Calculated properties

scalar-relativistic MP2 gives a single gas-phase pair of neutral Be and Ru atoms (lowest electronic state found, relative to the separated-atom limit) (remark: not checked against measurements) an interatomic potential at 0.4 Å of 724.0 eV, an interatomic potential at 0.45 Å of 519.6 eV, an interatomic potential at 0.5 Å of 382.0 eV, an interatomic potential at 0.6 Å of 218.5 eV, an interatomic potential at 0.7 Å of 129.9 eV and an interatomic potential at 0.8 Å of 77.32 eV.
r²SCAN gives layered hexagonal (held flat) AlN with Ga on 66.7% of the cation sites (stress-free, one quasi-random Ga32Al16N48 cell) an a-axis length of 3.298 angstrom and a lattice constant c of 4.545 angstrom.
HSE06-D3(BJ)//r²SCAN+rVV10 predicts that MoO2Cl2 adsorbed on a full inhibitor layer of (dimethylamino)trimethylsilane (bound by SiMe3(NMe2) + H* → SiC3H9* + C2H7N; 3.4 per nm²), less one molecule per cell, on OH-terminated amorphous TiO2 (4.1 OH nm⁻²) (supercell area of 1.46 nm²) (remark: not checked against measurements; one patch of a glass that a learned potential made) has a molecular adsorption energy, E(surface + molecule) − E(surface) − E(molecule) of -0.96 eV.
HSE gives the complex formed by a lattice vacancy and a substitutional Se dopant in Si (charge +1, spin 1/2, about Cs symmetry, nucleus: Si with 4 Si at 2.36 Å, 3.81 Å from the atom with the most spin) a spin-up minus spin-down electron count in the atom's Voronoi cell of 0.036 electrons, a PAW-sphere s spin population of the atom of 0.003 electrons, an integrated p spin density inside the atomic PAW sphere of 0.014 electrons and a d-projected spin magnetization within the atom's PAW sphere of 0.001 electrons.
HSE06-D3(BJ)//r²SCAN+rVV10 predicts that the etch step F2(g) → F (near the surface, with no covalent bond to it) + F (on the site's own Si), with none of the surface's bonds parted, where F isn't free, but shares its unpaired electron with O, 2.1 Å away (the first reaction of F2 near the Si-O back bond of (*O)3SiF) on SiO2(101) (α-cristobalite) with a surface hydroxyl density of 4.9 nm⁻² in the form of single silanols (cell area 1.63 nm²) (remark: not checked against measurements; its electronic state is in doubt) has a reaction energy from the separated reactants to the product of 0.94 eV.
r²SCAN-D4//ωB97X-D3(BJ) predicts that gaseous TeH(CF3) (name: hydrido(trifluoromethyl)tellurium) (remark: not checked against measurements) has a vertical ionization potential of 9.26 eV, an IE_ad of 9.08 eV, an adiabatic electron affinity Eea of 0.82 eV and a vertical detachment energy of the anion of 1.87 eV.
r²SCAN gives Cl at the Σ3 (112)[1-10] symmetric tilt grain boundary in fcc Ir (most stable site, one solute atom per 0.72 nm²) a solute-to-nearest-Ir distance for the Cl solute of 2.32 angstrom, a Bader charge of solute Cl of -0.31 e and a Voronoi polyhedral volume of the Cl solute atom of 16.2 Å^3.
rev-vdW-DF2 predicts that AlHCp adsorbed on Al/Rh-terminated RhAl(110) (remark: some starts fell apart, so it may be short-lived) has a nearest surface Rh distance from adsorbate Al of 2.51 angstrom, a minimum Al-Al bond length between adsorbate and surface of 2.59 angstrom, a nearest surface Al distance from adsorbate C of 2.26 angstrom, a nearest surface Rh distance from adsorbate C of 2.27 angstrom, an intra-adsorbate Al–C bond length of 2.28 angstrom and a length of the longest C-C bond within the adsorbed species of 1.51 angstrom.
PBEsol on r²SCAN+rVV10 geometries predicts that Y_Hf–V_O pair at the 180° (010) DW in polar o-phase Hf0.5Zr0.5O2 (Pca2_1) (opposite sign of tetragonal distortion in the two domains, no polar-layer offset, local Pbca structure, cations layered along [001], defect of charge +1 at fractional coordinates (0, 0, 0) and (-0.25, -0.25, -0.25) of the paraelectric parent, 3-coordinated oxygen site, wall area 53 Å² per defect, oxygen crosses the cation plane as the wall moves) (remark: not checked against measurements) has an energy barrier for moving the defect-free domain wall over the same wall area of 0.729 eV.
RPBE//rev-vdW-DF2 gives NO(ads) on Mo(111) (A = 1.2 nm²) (remark: the surface itself rearranges; at best metastable in rev-vdW-DF2; a forced packing, past saturation) a coverage-averaged adsorption energy at 17.5/nm², per adsorbate, negative when stable of -1.34 eV.
r²SCAN+rVV10 gives BF3 adsorbed on hydroxylated wurtzite ZnO(10-10), with 3.0 terminal OH, 3.0 bridging OH and 3.0 H2O per nm² (coverage 0.75 per nm², intact) (remark: not checked against measurements) an E_slab+ads − E_slab − E_ads,free of -1.59 eV.
r²SCAN-D4//ωB97X-D3(BJ) predicts that the gas-phase dissociative electron attachment e⁻ + SeH(OiPr) → SeH⁻ + OiPr (remark: not checked against measurements) has a thermochemical reaction threshold ΔE(0 K) of -0.07 eV.
harmonic transition-state theory on optB88-vdW//rev-vdW-DF2 predicts that the reaction Mo((CH3)3CNH2)N* → MoN* + (CH3)3CNH2* on Mo/N-terminated β-Mo2N(001) (remark: the same calculation in rev-vdW-DF2 missed its lab check on barriers; the saddle has no imaginary mode on a rigid slab; an earlier saddle may be higher; the saddle is mainly another motion than the bond's breaking) has a lg(k_fwd/s⁻¹) at 200 °C of 7.7, a lg(k_fwd/s⁻¹) at 300 °C of 8.4, a lg(k_fwd/s⁻¹) at 400 °C of 8.9 and a base-10 logarithm of the per-site reverse rate constant in s⁻¹ at 300 °C and unit coverages of 10.3.
LAK on r²SCAN geometries gives an H atom (neighbours Ga at 1.67 Å (which has 3 O), Zn at 1.89 Å (3 O); nearest O at 2.70 and 2.76 Å) at an O vacancy holding one H (charge +1; as H on metal; the missing O was bonded to 1 In, 2 Ga and 1 Zn; nearest metals Ga at 2.0 Å, Ga at 2.0 Å, Zn at 2.1 Å, In at 2.4 Å and Zn at 3.7 Å) in low-density a-InGaZnO4 (ρ = 5.24 g/cm³) (remark: such values missed their lab check, which had only other elements; a learned potential made the glass; the structure isn't a minimum in HSE06) a ²H QCC (C_Q) of 0.064 MHz and a quadrupole asymmetry parameter η of 0.11.
harmonic transition-state theory on RPBE//rev-vdW-DF2 predicts that the reaction Co(CO)(NO)* → Co(NO)* + CO* on Al/Co-terminated CoAl(110) (remark: may include the slab's own magnetism) has a lg(k_fwd/s⁻¹) at 200 °C of 13.0, a lg(k_fwd/s⁻¹) at 300 °C of 13.1, a lg(k_fwd/s⁻¹) at 400 °C of 13.1 and a base-10 logarithm of the per-site reverse rate constant in s⁻¹ at 300 °C and unit coverages of 7.5.
PBEsol (partly with r²SCAN force constants) + T-matrix and Boltzmann transport predicts that an interstitial O atom in GaN (charge state 0, defect concentration 1×10²⁰ cm⁻³, orientational average) (remark: the same calculation in r2SCAN missed its lab check; rough, as an atom is too loosely held to be harmonic) has a phonon heat conductivity at a temperature of 200 K of 125 W/mK, a phonon heat conductivity at a temperature of 400 K of 76.7 W/mK and a phonon heat conductivity at a temperature of 600 K of 56.6 W/mK.
HSE06 on r²SCAN geometries gives an O atom (bonded to 3 In; 2.25 Å from the defect) at interstitial H (charge -1; as H on metal; nearest metals Zn at 1.6 Å, In at 1.8 Å, In at 3.0 Å, Ga at 3.2 Å and In at 3.2 Å) in amorphous In-Ga-Zn oxide (In:Ga:Zn = 4:1:1) (remark: such values missed their lab check; a learned potential made the glass; usually not the lowest form at this charge) a ¹⁷O quadrupole coupling constant (C_Q) of 3.76 MHz.
HSE gives the complex formed by an interstitial H atom and a Ga vacancy in CuAu-I ordered In0.5Ga0.5As [P-4m2, no. 115] (atomically ordered alloy, global-minimum geometry for each charge state q) (remark: not checked against measurements) a lowest principal value of the elastic dipole tensor for q = -2, EF = E_VBM (positive = expansive) of -3.7 eV, a middle eigenvalue of the elastic dipole tensor, charge state -2, EF at the valence band maximum (positive for lattice expansion) of -3.4 eV and a highest elastic dipole principal value for the defect with charge -2, Fermi level at the top of the valence band (expansion positive) of -0.3 eV.
r²SCAN+rVV10//rev-vdW-DF2 predicts that the reaction Ti(CH3CH(CH3)O)4* + H* → Ti(CH3CH(CH3)O)3* + CH3CH(CH3)OH* on N/Ti-terminated TiN(100) (remark: this method puts whole depositions too far uphill) has a ΔE_rxn (species adsorbed separately) of 1.95 eV.
r²SCAN+rVV10 predicts that tetragonal (P42/nmc) HfO2 with Gd on 6.25% of the cation sites, Sc on 6.25% of the cation sites and compensating vacancies on 3.12% of the O sites (stress-free, one quasi-random Hf28Gd2Sc2O62 cell) (remark: not checked against measurements; the tetragonal cell is distorted, and is tetragonal only on average) has an isotropic aggregate bulk modulus, (KV + KR)/2 of 219 GPa and a Hill average of the shear modulus, μH of 87 GPa.
rev-vdW-DF2 with HSE06 band edges gives an interstitial Cl atom in β-MoSi2 [P6_222, no. 180] (chemical potentials referenced to the elemental phases) (remark: an unsure finite-size correction; a lower state may be missing; not checked against measurements) an energy of defect formation with the Fermi level at the gap centre of 8.49 eV and a stable charge state q at midgap EF of 0.00 e.
optB88-vdW//rev-vdW-DF2 predicts that Al(acac) adsorbed on Rh(211) (acac: acetylacetonate) (remark: the same calculation in rev-vdW-DF2 missed its lab check) has an E_f (vs. Al(s), CH4(g), H2O(g), H2(g)) of 0.47 eV.
r²SCAN predicts that CrB-type CaSi (remark: not checked against measurements) has a Ca s-state weight in the summed PDOS at EF of 12 %, a Ca p-state weight in the summed PDOS at EF of 6 %, a PDOS_Ca-d(EF)/ΣPDOS(EF) of 36 %, a Si s-state weight in the summed PDOS at EF of 6 %, a Si p-state weight in the summed PDOS at EF of 38 % and a PDOS_Si-d(EF)/ΣPDOS(EF) of 3 %.
PBE0-D3(BJ)//ωB97X-D3(BJ) gives the gas-phase dissociation BMe(OH)2 → B(OH)2 + CH3 (remark: not checked against measurements) a D_0 of 4.37 eV.